Computed values

| Crystal | Space group | Method | Result |
|---|---|---|---|
| Rb2AuH3 | C2/c | DFT (r2SCAN) | m<sub>h</sub>* (∥ b) 1.4 m_e; effective mass of holes at 13° to the bc-plane normal 2.9 m_e; hole eff. mass (13° from c) 7.3 m_e |
| F<sub>4</sub>PbRbTl | I4mm, no. 107 | DFT (r2SCAN) | ab-plane hole mass 1.8 m_e |
| CoI<sub>6</sub>Mg<sub>2</sub> | P-31m, no. 162 | r2SCAN+U+rVV10 | ab-plane hole mass 1.9 m_e; m<sub>h</sub>* along c 2.0 m_e |
| AuCeRbS<sub>3</sub> | Cmcm, no. 63 | r2SCAN+rVV10 | hole effective mass along a 0.68 m_e; m<sub>h</sub>* along c 2.6 m_e; m<sub>h</sub>* (∥ b) 41 m_e |
| Ba<sub>3</sub>MnS<sub>6</sub>Th | R-3c, no. 167 | r2SCAN+rVV10 | ab-plane hole mass 2.8 m_e; m<sub>h</sub>* along c 2.9 m_e |
| Dy<sub>2</sub>Li<sub>3</sub>S<sub>6</sub>Sm | C2/m, no. 12 | DFT (r2SCAN) | hole effective mass m<sub>h</sub>* normal to the (001) plane 0.45 m_e; hole effective mass along a 2.3 m_e; m<sub>h</sub>* (∥ b) 2.3 m_e |
| F<sub>6</sub>MnSr | R-3, no. 148 | r2SCAN+U | ab-plane hole mass 6.5 m_e; m<sub>h</sub>* along c 6.2 m_e |
| La2Te2S | Cmc21 | r2SCAN+rVV10 | m<sub>h</sub>* along c 1.4 m_e; hole effective mass along a 1.5 m_e; m<sub>h</sub>* (∥ b) 9.7 m_e |
| MgS<sub>4</sub>Sb<sub>2</sub> | C2/m, no. 12 | r2SCAN+rVV10 | m<sub>h</sub>* along c 0.49 m_e; hole effective mass perpendicular to the bc plane 1.5 m_e; m<sub>h</sub>* (∥ b) 1.7 m_e |
| Cr<sub>2</sub>LaO<sub>8</sub>Sr<sub>3</sub> | Amm2, no. 38 | r2SCAN+U | m<sub>h</sub>* (∥ b) 1.8 m_e; hole effective mass along a 1.8 m_e |
| C4H12CuN8 | P-1 | r2SCAN+rVV10 | m<sub>h</sub>* (11° from a) 11 m_e; hole eff. mass (18° from c) 29 m_e |
| Cl<sub>6</sub>Cs<sub>2</sub>NaRu | P-3m1, no. 164 | r2SCAN+rVV10 | ab-plane hole mass 5.4 m_e |
| SrZnPF | P4/nmm | DFT (r2SCAN) | ab-plane hole mass 0.37 m_e |
| CsAlGeSe3 | Cmcm | r2SCAN+rVV10 | m<sub>h</sub>* along c 0.18 m_e; hole effective mass along a 0.49 m_e; m<sub>h</sub>* (∥ b) 1.7 m_e |
| Ag<sub>6</sub>F<sub>12</sub>V | R-3, no. 148 | DFT (r2SCAN) | ab-plane hole mass 13 m_e; m<sub>h</sub>* along c 44 m_e |
| Br<sub>2</sub>CdFRb | P2<sub>1</sub>/m, no. 11 | r2SCAN+rVV10 | m<sub>h</sub>* (∥ b) 2.0 m_e; m<sub>h</sub>* along c 9.5 m_e |
| B<sub>4</sub>DyMo | Pbam, no. 55 | DFT (r2SCAN) | m<sub>h</sub>* along c 0.23 m_e; hole effective mass along a 0.60 m_e; m<sub>h</sub>* (∥ b) 2.1 m_e |
| NaNpO<sub>6</sub>Ta | P-31c, no. 163 | DFT (r2SCAN) | m<sub>h</sub>* along c 32 m_e |
| Br<sub>2</sub>Cs<sub>5</sub>H<sub>3</sub> | C2/m, no. 12 | r2SCAN+rVV10 | effective mass of holes at 9° to the bc-plane normal 4.1 m_e; m<sub>h</sub>* (∥ b) 4.4 m_e |
| Na<sub>3</sub>NpO<sub>6</sub> | P2<sub>1</sub>/c, no. 14 | DFT (r2SCAN) | hole effective mass along a 1.2 m_e; hole effective mass m<sub>h</sub>* normal to the (001) plane 13 m_e; m<sub>h</sub>* (∥ b) 14 m_e |
| RaFe2S3 | Amm2 | DFT (r2SCAN) | m<sub>h</sub>* along c 8.9 m_e; m<sub>h</sub>* (∥ b) 13 m_e; hole effective mass along a 16 m_e |
| Pb2PaVO6 | P21/c | DFT (r2SCAN) | m<sub>h</sub>* (∥ b) 11 m_e; m<sub>h</sub>* (2° from a) 13 m_e; hole effective mass at 2 degrees from the direction perpendicular to the ab plane 37 m_e |
| I<sub>6</sub>MgPu | P-31m, no. 162 | r2SCAN+rVV10 | ab-plane hole mass 1.2 m_e; m<sub>h</sub>* along c 2.5 m_e |
| AgCl<sub>3</sub>Li<sub>2</sub> | Fdd2, no. 43 | DFT (r2SCAN) | m<sub>h</sub>* along c 6.8 m_e; hole effective mass along a 8.6 m_e |
| Al<sub>2</sub>La<sub>3</sub>O<sub>9</sub>V | C2/m, no. 12 | r2SCAN+U | hole effective mass along a direction 12° from [10−1] 7.4 m_e; hole effective mass at 23 degrees from the direction perpendicular to the ab plane 23 m_e; m<sub>h</sub>* (∥ b) 23 m_e |
| Cl<sub>2</sub>CuNi<sub>2</sub>O<sub>6</sub>Se<sub>2</sub> | C2/m, no. 12 | r2SCAN+U+rVV10 | m<sub>h</sub>* (∥ b) 0.96 m_e; m<sub>h</sub>* along c 3.9 m_e |
| Cl<sub>4</sub>CsLiZn | P2<sub>1</sub>/m, no. 11 | r2SCAN+rVV10 | m<sub>h</sub>* (∥ b) 0.64 m_e; hole effective mass along a 10 m_e |
| BaCu<sub>2</sub>P<sub>2</sub>S<sub>6</sub> | P-1, no. 2 | DFT (r2SCAN) | hole effective mass along a direction 4° from [1−10] 1.2 m_e; hole effective mass along a direction 8° from [110] 3.2 m_e; hole effective mass at 8 degrees from the direction perpendicular to the ab plane 4.0 m_e |
| Bi<sub>2</sub>NiO<sub>6</sub>Tl | R3, no. 146 | r2SCAN+U | ab-plane hole mass 3.9 m_e; m<sub>h</sub>* along c 9.4 m_e |
| fluorcaphite (Ca<sub>4</sub>FO<sub>12</sub>P<sub>3</sub>Sr) | - | DFT (r2SCAN) | ab-plane hole mass 18 m_e; m<sub>h</sub>* along c 6.7 m_e |
| ClH<sub>2</sub>HoO<sub>2</sub> | P2<sub>1</sub>/m, no. 11 | r2SCAN+rVV10 | m<sub>h</sub>* (6° from a) 0.74 m_e; m<sub>h</sub>* (∥ b) 3.5 m_e; hole effective mass at 6 degrees from the direction perpendicular to the ab plane 3.6 m_e |
| MgSc2I6 | C2/m | r2SCAN+rVV10 | hole effective mass along a 1.7 m_e; m<sub>h</sub>* (∥ b) 1.8 m_e |